Computed values

Calculations on monoclinic Ba4 P1 Pt1 (C2/c, no. 15) with PET-OMAD-S (machine-learned potential) yield a shear modulus (Hill average) of 8.31 GPa, a Young's modulus (Hill average) of 21.70 GPa, a Poisson's ratio (Hill average) of 0.306, a longitudinal speed of sound in a polycrystal of 2.466 km/s, a transverse speed of sound in a polycrystal of 1.304 km/s and an elastic Debye temperature of 123.0 K.

Calculations on orthorhombic Hg1 Se2 Te2 Zn3 (Amm2, no. 38) with r²SCAN yield a shear modulus (Hill average) of 21.90 GPa, a Young's modulus (Hill average) of 57.70 GPa, a Poisson's ratio (Hill average) of 0.318, a longitudinal speed of sound in a polycrystal of 3.635 km/s, a transverse speed of sound in a polycrystal of 1.879 km/s and an elastic Debye temperature of 208.5 K.

With r²SCAN, we obtain for monoclinic Ba3 Cu2 O14 Si4 Sr1 (Cm, no. 8) a shear modulus (Hill average) of 43.79 GPa, a Young's modulus (Hill average) of 113.6 GPa, a largest spin moment on one atom of 0.700 μB, an energy of mixing from Ba2CuSi2O7 and Sr2CuSi2O7 in the P-421m structure of -0.610 meV/atom, a Poisson's ratio (Hill average) of 0.297 and a longitudinal speed of sound in a polycrystal of 5.827 km/s.

Calculations on tetragonal Cu1 Ga1 Hf4 (P4/mcc, no. 124) with PET-OMat-S (machine-learned potential) yield a shear modulus (Hill average) of 28.91 GPa, a Young's modulus (Hill average) of 79.79 GPa, an elastic constant C11 of 153.7 GPa, an elastic constant C12 of 94.52 GPa, an elastic constant C13 of 92.41 GPa and an elastic constant C33 of 134.3 GPa.

With MACE-MPA-0 (machine-learned potential), we obtain for trigonal Ir1 O6 Rh1 Sr1 (P312, no. 149) a shear modulus (Hill average) of 30.35 GPa, a Young's modulus (Hill average) of 80.85 GPa, a highest zone-centre vibration of the computed cell of 598.3 cm⁻¹, an energy of mixing from SrIr2O6 and SrRh2O6 in the P-31m structure of -37.25 meV/atom, a Poisson's ratio (Hill average) of 0.332 and a longitudinal speed of sound in a polycrystal of 4.455 km/s.

Calculations on orthorhombic As2 Eu2 Ge1 (Cmc2₁, no. 36) with MACE-MPA-0 (machine-learned potential) yield a shear modulus (Hill average) of 24.09 GPa, a Young's modulus (Hill average) of 61.45 GPa, a highest zone-centre vibration of the computed cell of 192.2 cm⁻¹, a Poisson's ratio (Hill average) of 0.276, a longitudinal speed of sound in a polycrystal of 3.392 km/s and a transverse speed of sound in a polycrystal of 1.888 km/s.

Calculations on rhombohedral Bi1 Cd1 O3 (R3, no. 146) with PBEsol yield a shear modulus (Hill average) of 35.29 GPa, a Young's modulus (Hill average) of 95.80 GPa, an elastic constant C11 of 199.7 GPa, an elastic constant C12 of 121.5 GPa, an elastic constant C13 of 76.02 GPa and an elastic constant C33 of 120.3 GPa.

Calculations on monoclinic Br2 Cl2 Cs1 H2 Rb1 (C2, no. 5) with vdW-DF-cx yield a shear modulus (Hill average) of 5.45 GPa, a Young's modulus (Hill average) of 14.40 GPa, a highest zone-centre vibration of the computed cell of 1203 cm⁻¹, an energy of mixing from CsRbH2Cl4 and CsRbH2Br4 in the I422 structure of 1.187 meV/atom, a Poisson's ratio (Hill average) of 0.321 and a longitudinal speed of sound in a polycrystal of 2.569 km/s.